{"formula": "InNHF", "sg": "Pca21", "xc": "HSE06+D3", "calculated energy gap [eV]": 2.28}
{"formula": "CaNaSbO4", "sg": "Pnma, orthorhombic", "xc": "r2SCAN", "ρ [g/cm³]": 4.68, "signed distance to the hull of all other phases (positive above) [meV/atom]": -3, "atomization energy per atom [eV atom⁻¹]": 4.69}
{"formula": "ZrS2", "sg": "Pnma", "xc": "r2SCAN+rVV10", "calculated lowest direct bandgap [eV]": 1.33}
{"formula": "Ag2MnWO6", "sg": "P-31c", "xc": "HSE06+D3", "ΔEf [eV atom⁻¹]": -1.32}
{"formula": "Mg8TeO32S7", "sg": "Cmm2, orthorhombic", "xc": "r2SCAN0", "calculated energy gap [eV]": 6.78}
{"formula": "MnLa3Si5", "sg": "Imma, orthorhombic", "xc": "r2SCAN", "ΔEf [eV atom⁻¹]": -0.69}
{"formula": "Rh2KAs2", "sg": "I4/mmm, tetragonal", "xc": "r2SCAN", "magnetic moment [Bohr magnetons per atom]": 0.00}
{"formula": "Sr2Zn3O5", "sg": "Immm", "xc": "HSE06", "calculated lowest direct bandgap [eV]": 2.61, "calculated band gap with SOC [eV]": 2.01}